Computed values

crystal & space group & case & theory & remark & result \\
\hline
ordered Sn$_{0.25}$Ge$_{0.75}$ & P3m1, #156 & - & revTPSS & - & density of states within about 0.4 eV of the Fermi level 0.126 states/eV per atom \\
ZrHfSe$_{2}$Te$_{2}$ & P2/m, #10 & Va$_{Hf}^{0}$ center, 24-atom cell & PBE+D3(BJ) & - & mean outward shift of the defect site's first shell of neighbours 0.042 Å; largest shift of a host atom 0.351 Å \\
Au$_{2}$LiKS$_{2}$ & Amm2, #38 & (010) face, 8.8 Å film & PBE & doubtful: the cells may differ in a second way, such as a distortion that only some of them made, so their differences needn't come from the stated change & mean distance to the nearest neighbour 2.489 Å; distance between the film's outermost nuclei 6.599 Å; shortest distance between two atoms 2.316 Å \\
HgYCsSe$_{3}$ & Cmcm, #63 & - & PBEsol & - & formation energy -1.26 eV per atom \\